Calculated properties

At the GLLB-SC level, a 2D sheet of Br1 H1 Hf1 S1 in #160 (1L nanosheet) shows a calculated band gap of 3.9 eV.
According to HSE, a (010)-oriented surface of Sc1 Se1 Te1 in #63 (7.2 Å thick film) has a calculated band gap of 0.0 eV.
At the GGA-PBEsol level, a (110)-oriented surface of In3 Te1 in #123 (13.9 Å thick film) shows a calculated band gap of 0.0 eV.
According to HSE, a (11-20)-oriented surface of Al3 Cu2 Ni2 in #160 (6.7 Å thick film) has a calculated band gap of 0.0 eV.
At the HSE level, B1 Rh2 Zn1 in #63 shows a calculated band gap of 0.0 eV.
According to DFT-LDA, Al1 O4 Sb1 in #12 has a calculated band gap of 2.3 eV.
At the HSE level, Al5 Cu1 Ru4 in #83 shows a calculated band gap of 0.0 eV.
At the r2SCAN+D3(BJ) level, As3 B2 In2 Sb1 in #1 shows a calculated band gap of 0.0 eV.
At the BEEF-vdW level, a (100)-oriented surface of Cd1 Se1 Te4 Zn4 in #44 (4.3 Å thick film) shows a calculated band gap of 2.2 eV.
At the HISS+SOC level, a 2D sheet of Br1 Cl2 Tl1 in #8 (2L) shows a calculated band gap of 3.3 eV.
At the GGA-PBEsol level, a (010)-oriented surface of Au3 In5 Sn1 in #44 (13.9 Å thick film) shows a calculated band gap of 0.0 eV.
At the r²SCAN level, Sc3AsTe in P21/m shows a calculated band gap of 0.0 eV.